First-principles data

Calculations on Nb2Ni3Si4 in P-3m1 with SCAN (remark: doubtful: it includes the strain energy of another functional's geometry) yield a formation energy from the elements of -0.30 eV per atom.
With DFT-r2SCAN, we obtain for silver gallium selenide in P-4m2 a formation energy from the elements of -0.51 eV per atom. When AgGaSe2 (I-42d) is measured, the formation enthalpy is -239.4 kJ/mol (298 K, EMF).
Calculations on Ru3Te4 in R-3m with OFR2 (remark: doubtful: it includes the strain energy of another functional's geometry) yield a formation energy from the elements of 0.04 eV per atom.
Calculations on C6Br3F3 in C2/c with vdW-DF-C09 (remark: doubtful: it includes the strain energy of another functional's geometry) yield a formation energy from the elements of -0.46 eV per atom.
With MACE-MPA-0 (machine-learned potential), we obtain for MgSn2O3 in P4mm (remark: doubtful: it includes the strain energy of another functional's geometry) a formation energy from the elements of -1.74 eV per atom.
With RPA@r²SCAN, we obtain for divanadium phosphide in I4/mcm a formation energy from the elements of -0.68 eV per atom.
With r²SCAN+D3(BJ), we obtain for LiY2Cu2 in P4/mbm a formation energy from the elements of -0.13 eV per atom.
With r²SCAN+rVV10, we obtain for KMn2F7 in Cmmm (remark: doubtful: it includes the strain energy of another functional's geometry) a formation energy from the elements of -2.90 eV per atom.